PBEsol ΔSCF on r2SCAN+rVV10 geometries gives a C atom (in a molecule with no bond to the surface; bonded to H, C and N; 0.5 Å above the adsorbate-free surface's top heavy atom) of intact adsorbed imidazole on silylated SiO₂ (α-cristobalite, (101) face) with 2.4 –OSi(CH₃)₃ and 2.4 residual OH per nm² (θ = 0.61 nm⁻²) (remark: its lab check passed, but had no case like this; one of several forms of this termination) a C 1s core-level binding energy (CLBE, from the surface's pre-adsorption vacuum level, aligned to one measured peak) of 290.79 eV.

r2SCAN ΔSCF on r2SCAN+rVV10 geometries gives a C atom (in C11H10Co2O5; bonded to 2 C and 2 Co) of the adsorbed product of the step CCTBA → CO* + C11H10Co2O5* (CCTBA dissociates at its Co-C bond) on bare, unpassivated (1̄11) surface of the monoclinic polymorph of HfO₂ (θ = 0.76 nm⁻²) (remark: its lab check passed, but had no case like this; the product may have lower forms) a C 1s core-level binding energy (CLBE, from the surface's pre-adsorption vacuum level, aligned to one measured peak) of 289.67 eV.

HSE06 ΔSCF on r2SCAN+rVV10 geometries predicts that a C atom (in C2H5Al; bonded to 2 H, C and Al) of the adsorbed product of the step O-H* + O-AlEt2* → (O)2AlEt* + C2H6 (earlier: AlEt3 monomer binds at O-H and loses Et as C2H6) on amorphous Ta₂O₅ with a surface OH density of 4.7 nm⁻² (θ = 0.79 nm⁻²) (remark: its lab check passed, but had no case like this; one small patch, and a learned potential made the glass; the surface is metastable, as it has a lower form; the product may have lower forms) has a C 1s core-level binding energy (CLBE, from the surface's pre-adsorption vacuum level, aligned to one measured peak) of 288.24 eV.

RPBE ΔSCF on r2SCAN+rVV10 geometries gives a C atom (bonded to 2 F, and to 2 Ru of the surface) of intact adsorbed CF2 on H_fcc/Ru(0001) at θ_H = 1 (θ = 0.99 nm⁻²) (remark: its lab check passed, but had no case like this; at best metastable, as a reacted form is lower; a bond of the surface opens) a BE(C 1s) relative to the Fermi edge with single-line experimental calibration of 287.05 eV.

r2SCAN ΔSCF on r2SCAN+rVV10 geometries gives a C atom (in C7H12NZr; bonded to 3 H and N; one of 2 alike) of the adsorbed product of the step O-Zr(C5H5)(NMe2)2* → O-ZrH(C5H5)(NMe2)* + MeN=CH2 (earlier: ZrCp(NMe2)3 binds at O-H and loses NMe2 as HNMe2) on hydroxyl-covered monoclinic ZrO₂(1̄11) with a bridging OH density of 4.5 × 10¹⁴ cm⁻² (θ = 0.75 nm⁻²) (remark: its lab check passed, but had no case like this; the product may have lower forms) a C 1s core-level binding energy (CLBE, from the surface's pre-adsorption vacuum level, aligned to one measured peak) of 290.07 eV.

PBEsol ΔSCF on r2SCAN+rVV10 geometries predicts that a C atom (in C2H3O2; bonded to 2 O and C) of reacted acetic acid (split into C2H3O2 (on Zn) and H (on F)) on fluorinated wurtzite ZnO(0001), with 5.6 bridging F per nm² (θ = 0.92 nm⁻²) (remark: its lab check passed, but had no case like this; the slab has an unscreened polarization field; the slab's own field lowers the top's lines by roughly 0.2 eV against the substrate's; other products may be lower; less sure, as electrons probably drifted into a level that the hole pulls down) has a C 1s core-level binding energy (CLBE, from the surface's pre-adsorption vacuum level, aligned to one measured peak) of 293.74 eV.

HSE06 ΔSCF on r2SCAN+rVV10 geometries predicts that a C atom (in a molecule with no bond to the surface; bonded to H, 2 C and Zr; one of 5 alike) of intact adsorbed ZrCp(NMe2)3 on β-Si₃N₄(0001) surface with 6.0 NH₂ and 6.0 NH groups per nm² (θ = 0.67 nm⁻²) (remark: its lab check passed, but had no case like this) has a C 1s core-level binding energy (CLBE, from the surface's pre-adsorption vacuum level, aligned to one measured peak) of 289.40 eV.

PBEsol ΔSCF on r2SCAN+rVV10 geometries predicts that a C atom (bonded to 3 H and C; one of 8 alike) of intact adsorbed Hf(OiPr)4 on amorphous Al2O3 with 7.2 OH per nm² (coverage 0.45 per nm²) (remark: its lab check passed, but had no case like this; one small patch, and a learned potential made the glass; the surface is metastable, as it has a lower form) has a C 1s core-level binding energy (CLBE, from the surface's pre-adsorption vacuum level, aligned to one measured peak) of 289.41 eV.

PBEsol ΔSCF on r2SCAN+rVV10 geometries gives a C atom (in C2H6In; bonded to 3 H and In; one of 2 alike) of the adsorbed product of the step S-H* + InMe3 → S-InMe2* + CH4 on germanium (100) surface (2×1) whose dimers each carry one hydrogen atom and one SH group, with all the groups on the same side of the row (θ = 0.78 nm⁻²) (remark: its lab check passed, but had no case like this; the product may have lower forms) a C 1s core-level binding energy (CLBE, from the surface's pre-adsorption vacuum level, aligned to one measured peak) of 288.64 eV.

PBEsol ΔSCF on r2SCAN+rVV10 geometries gives a C atom (bonded to 2 H, N and C; one of 4 alike) of intact adsorbed SiH2(NEt2)2 on bare, unpassivated (100) MgO (θ = 0.57 nm⁻²) (remark: its lab check passed, but had no case like this) a C 1s core-level binding energy (CLBE, from the surface's pre-adsorption vacuum level, aligned to one measured peak) of 289.95 eV.

HSE06 ΔSCF on r2SCAN+rVV10 geometries predicts that a C atom (bonded to H and 2 C, and to Ti of the surface) of intact adsorbed pyrrole on bare anatase TiO2(101) (coverage 0.86 per nm²) has a C 1s core-level binding energy (CLBE, from the surface's pre-adsorption vacuum level, aligned to one measured peak) of 289.62 eV.

PBEsol ΔSCF on r2SCAN+rVV10 geometries predicts that a C atom (in C12H31MoN4; bonded to 3 H and C; one of 6 alike) of reacted Mo(NtBu)2(NMe2)2 (turned into C12H31MoN4 (with H from the slab, on O)) on silicon (100) surface (2×1) whose dimers each carry one hydrogen atom and one OH group, with all the groups on the same side of the row (θ = 0.42 nm⁻²) (remark: its lab check passed, but had no case like this; the surface is metastable, as it has a lower form; other products may be lower) has a C 1s core-level binding energy (CLBE, from the surface's pre-adsorption vacuum level, aligned to one measured peak) of 289.63 eV.

r2SCAN ΔSCF on r2SCAN+rVV10 geometries gives a C atom (in C11H10Co2O5; bonded to O and Co, and to Pt of the surface; one of 3 alike) of the adsorbed product of the step CCTBA → CO* + C11H10Co2O5* (CCTBA dissociates at its Co-C bond) on bare (111)-oriented platinum surface (θ = 0.94 nm⁻²) (remark: its lab check passed, but had no case like this; the program warned about the relaxation's electronic state; the product may have lower forms) a BE(C 1s) relative to the Fermi edge with single-line experimental calibration of 285.75 eV.